| compound | space group | case | functional | remark | result |
|---|---|---|---|---|---|
| Li₂CoMn₃O₈ | R3m | - | rSCAN | - | maximum atom-resolved spin moment 2.631 μB |
| Rb₂NiC₂O₆ | Fdd2 | - | PBE+U | - | maximum atom-resolved spin moment 1.780 μB |
| V₂S₃Se | - | two-dimensional crystal, in-plane εxx = εyy = +1% | r2SCAN meta-GGA | - | maximum atom-resolved spin moment 1.103 μB; ΔE vs. the undeformed cell 2.329 meV/atom; average in-plane stress (tensile positive) 1.309 N/m |
| CoCu3Al5 | P2/m | at 4 GPa | GGA-PBEsol | doubtful | maximum atom-resolved spin moment 0.348 μB |
| VFeP2S6 | C2 | -1% biaxial strain in the (001) plane | rVV10 | - | maximum atom-resolved spin moment 2.930 μB; ΔE vs. the undeformed cell 1.800 meV/atom; direction-averaged in-plane stress σip (positive for tension) -1.501 GPa |
| Sr₂GdMn₃O₈ | P4/mmm | - | PBE+U | - | maximum atom-resolved spin moment 6.850 μB |
| CaV₃Rh₄O₁₂ | Im3̄ | - | PBE+U | - | maximum atom-resolved spin moment 1.930 μB |
| Li₄Cr₃Mn₃O₁₂ | F222 | - | PBE+U | - | maximum atom-resolved spin moment 3.610 μB |